Calculated properties

When a free-standing fluorite (Fm-3m) CeO2(111) slab with 2 cation layers (unpassivated) is calculated with r2SCAN+rVV10 (remark: not checked against measurements), the surface stress along the 7.67 Å cell edge (tensile positive) is 3.55 N/m, the in-plane surface stress normal to the 7.67 Å lattice vector (positive = tensile) is 3.55 N/m and the magnitude of the surface shear stress along the 7.67 Å cell edge is 0.00 N/m.